Calculated properties

We ran r²SCAN+rVV10 on AgCaSrTe3 in Cmcm and found that its plasma frequency is 2.08 eV, its rms Fermi velocity is 3.13 ×10⁵ m/s, its resistivity times mean free path is 36.8 ×10⁻¹⁶ Ω m², its lowest plasma frequency is 1.71 eV, its highest plasma frequency is 2.42 eV and its resistivity times mean free path along best axis is 27.3 ×10⁻¹⁶ Ω m².